Calculated properties

Crystal, Space group, Functional, Computed E_gap [eV]
RbTiF5, #12, HSE06, 6.43